Calculated properties

PET-OMAD-S (machine-learned potential) predicts that tetragonal HfScSb [#129] has a shear modulus (VRH average) of 29.22 GPa, a VRH-averaged elastic modulus E of 78.99 GPa, a stiffness matrix element C11 of 103.9 GPa, a stiffness matrix element C12 of 89.72 GPa, a stiffness matrix element C13 of 62.35 GPa and a stiffness matrix element C33 of 165.6 GPa. SevenNet-0 (machine-learned potential) gives CoAgCu2 [Pmm2] a shear modulus (VRH average) of 32.94 GPa, a VRH-averaged elastic modulus E of 90.56 GPa, a polycrystalline Poisson's ratio ν (Hill average) of 0.375, a longitudinal wave speed cL in a polycrystal of 4.205 km s⁻¹, a polycrystalline transverse sound velocity of 1.883 km s⁻¹ and a Debye temperature from elastic wave velocities of 268.0 K. MACE-MPA-0 (machine-learned potential) gives trigonal Zn3Sb2 [#164] a shear modulus (VRH average) of 15.45 GPa, a VRH-averaged elastic modulus E of 41.72 GPa, a stiffness matrix element C11 of 64.49 GPa, a stiffness matrix element C12 of 38.45 GPa, a stiffness matrix element C13 of 31.69 GPa and a stiffness matrix element C33 of 86.04 GPa. PBEsol gives rhombohedral InCdPS [#160] a shear modulus (VRH average) of 25.00 GPa, a VRH-averaged elastic modulus E of 66.31 GPa, a stiffness matrix element C11 of 104.0 GPa, a stiffness matrix element C12 of 46.25 GPa and a stiffness matrix element C13 of 40.48 GPa.